Calculations on a Cr atom occupying a Ga lattice site (Cr_Ga) in zinc-blende GaP (F4̄3m) (charge 0, spin 3/2, about C3v symmetry, nucleus: P with 3 Ga at 2.35 Å and 1 Cr at 2.38 Å, 2.38 Å from the atom with the most spin) with DD-PBE0 on HSE06 geometries (remark: the isotropic part lacks core polarization) yield an A_iso(³¹P) of -10.7 MHz and a b(³¹P) (A∥ = a + 2b) of 2.34 MHz.
With r2SCAN on HSE06 geometries, we obtain for P on Si's site next to a vacancy of Si in ZrSiO4 (I41/amd) (charge 0, spin 1/2, about Cs symmetry, nucleus: P with 4 O at 1.53 to 1.55 Å, part of the defect, 3.4 Å from the atom with the most spin) (remark: the isotropic part lacks core polarization) an A_iso(³¹P) of -0.29 MHz and a b(³¹P) (A∥ = a + 2b) of 0.74 MHz.
Calculations on Ge on P's site in zinc-blende InP (F-43m) (charge 0, spin 1/2, about C1 symmetry, nucleus: P with 4 In at 2.56 to 2.58 Å, 4.19 Å from the atom with the most spin) with r2SCAN on HSE06 geometries (remark: sensitive to the k-mesh; the isotropic part lacks core polarization) yield an A_iso(³¹P) of 43.7 MHz and a b(³¹P) (A∥ = a + 2b) of 25.0 MHz.
With r2SCAN on HSE06 geometries, we obtain for the Y–P complex (Y_Ge–P_Ge) in quartz-type GeO₂ (charge +1, spin 1/2, about C1 symmetry, nucleus: P with 4 O at 1.49 to 1.56 Å, part of the defect, 3.65 Å from the atom with the most spin) (remark: a lower, rearranged state exists; the isotropic part lacks core polarization) an A_iso(³¹P) of -0.77 MHz and a b(³¹P) (A∥ = a + 2b) of 0.57 MHz.